Simulation summary

Task: estimate the DFT-r2SCAN result for Bi1 Ir1 Y1 (P-62m).
Answer: real part of the dielectric constant at a wavelength of 633 nm 7.9 and imaginary part of the dielectric function at 633 nm 14

Task: estimate the DFT-r2SCAN result for Al4 Au5 Cu1 (Immm).
Answer: real part of the dielectric constant at a wavelength of 633 nm -8.7 and imaginary part of the dielectric function at 633 nm 20

Q: What does DFT-r2SCAN give for Cu1 Mg5 Pd4 (P4/mmm)?
A: The real part of the dielectric constant at a wavelength of 633 nm is -11 and the imaginary part of the dielectric function at 633 nm is 7.7.

Q: What does DFT-r2SCAN give for Pd8Sb2P (C2/m)?
A: The real part of the dielectric constant at a wavelength of 633 nm is -2.4 and the imaginary part of the dielectric function at 633 nm is 16.

Q: What does DFT-r2SCAN give for Ca4Au2Ge (R-3m)?
A: The real part of the dielectric constant at a wavelength of 633 nm is -7.4 and the imaginary part of the dielectric function at 633 nm is 20.

Q: What does DFT-r2SCAN give for YCu5Au7 (Imm2)?
A: The real part of the dielectric constant at a wavelength of 633 nm is -11 and the imaginary part of the dielectric function at 633 nm is 11.

Task: estimate the DFT-r2SCAN result for Ni4 Pt5 Rh1 (P4/mmm).
Answer: real part of the dielectric constant at a wavelength of 633 nm -17 and imaginary part of the dielectric function at 633 nm 24

Task: estimate the DFT-r2SCAN result for Ca1 Pt2 Sc1 Zn1 (I-4m2).
Answer: real part of the dielectric constant at a wavelength of 633 nm 0.55 and imaginary part of the dielectric function at 633 nm 10